First-principles data

PBEsol predicts that FeCo6Ga3 (space group P21/m) has a polycrystalline longitudinal sound velocity of 5.772 km/s, a polycrystalline shear wave velocity of 2.896 km/s and a Debye temperature (elastic) of 431.9 K.
r2SCAN+D3(BJ) predicts that a C_O center (3-fold site) in SrSnO3 (space group Imma) (1 out of 18) has a calculated largest energy gap near the Fermi level of 1.832 eV and a calculated energy gap between occupied and unoccupied states of 1.832 eV. Experiment gives undoped SrSnO3 (Pnma) a band gap of 4.16 eV.
MACE-MPA-0 (machine-learned potential) gives Fe12Ir2AlSn (space group P2/m) an E_f of -0.02 eV per atom.
HSE06 gives LiCuGa2Se4 (space group I-42m) a lattice constant a of 5.544 Å and a cell parameter along the c axis of 11.72 Å.